First-principles data

| Compound | Case | Functional | Remark | ΔE_diss(0 K) [eV] |
|---|---|---|---|---|
| the gas-phase dissociation Ti(NMe2)4 → Ti(NMe2)3 + NMe2 | - | r²SCAN-D4//ωB97X-D3(BJ) | not checked against measurements | 3.33 |
| gas-phase dissociation GeHMe2 → GeHMe + CH3 | - | PBE0-D3(BJ)//ωB97X-D3(BJ) | not checked against measurements | 2.19 |
| the gas-phase dissociation NHSiMe3 → SiMe3 + NH | parent molecule: trimethylsilylaminyl radical | CCSD(T)//ωB97X-D3(BJ) | not checked against measurements | 3.90 |
| removal of one oxygen atom from an isolated MoOCl(OH) molecule to leave MoCl(OH) | - | CCSD(T)//ωB97X-D3(BJ) | not checked against measurements; some of this molecule's thresholds have a large triples correction | 6.82 |
| removal of one hydrogen atom from an isolated CH2F molecule to leave CHF | - | B2GP-PLYP-D3(BJ)//ωB97X-D3(BJ) | not checked against measurements | 4.11 |
| gas-phase dissociation AlCl(OSiMe3) → Al(OSiMe3) + Cl | - | ωB97M-V//ωB97X-D3(BJ) | not checked against measurements | 2.83 |
| removal of one chlorine atom from an isolated CoFCl molecule to leave CoF | - | r²SCAN-D4//ωB97X-D3(BJ) | not checked against measurements; a ground state's spin is unsure | 4.33 |
| removal of one fluorine atom from an isolated HfHF2 molecule to leave HfHF | - | ωB97M-V//ωB97X-D3(BJ) | not checked against measurements; spin-contaminated | 6.96 |